Task: estimate the HSE06 result for a bromine-for-germanium substitution in zinc blende GeSi (remark: a charge may not be stable).
Answer: highest stable charge 2 e and lowest stable charge -1 e